Simulation summary

Within DFT-HSE06, InNbF<sub>6</sub> [R-3] is found to have a calculated E<sub>gap</sub> of 3.81 eV.

Tl<sub>2</sub>Ni<sub>3</sub>PtSe<sub>6</sub> [P-3m1] was studied in DFT-HSE06, where its calculated E<sub>gap</sub> equals 0.94 eV.

CaPtCuAl<sub>5</sub> [Imm2] was studied in DFT-r2SCAN, where its calculated E<sub>gap</sub> equals 0.00 eV.

Within DFT-HSE06, Sr<sub>2</sub>AuAs [R-3m] is found to have a calculated E<sub>gap</sub> of 0.49 eV.

Mg<sub>2</sub>Pd<sub>3</sub>Sn [P-3m1] was studied in DFT-HSE06, where its calculated E<sub>gap</sub> equals 0.00 eV.

Within DFT-r2SCAN, NaLiTlSb [F-43m] is found to have a calculated E<sub>gap</sub> of 0.70 eV.

Within DFT-HSE06, Mg<sub>2</sub>CoI<sub>6</sub> [P-31m] is found to have a calculated E<sub>gap</sub> of 2.93 eV.

LiCa<sub>2</sub>InCl<sub>6</sub> [R3] was studied in r2SCAN+rVV10, where its calculated E<sub>gap</sub> equals 3.66 eV.

Within r2SCAN+rVV10, UHTeI [R3m] is found to have a calculated E<sub>gap</sub> of 0.00 eV.

SrRu<sub>2</sub>P<sub>2</sub> [I4/mmm] was studied in DFT-HSE06, where its calculated E<sub>gap</sub> equals 0.00 eV.

Ra2BrCl3 [P-4m2] was studied in r2SCAN+rVV10, where its calculated E<sub>gap</sub> equals 5.26 eV.

Within DFT-HSE06, RbK2NpS4 [P2/m] is found to have a calculated E<sub>gap</sub> of 1.56 eV.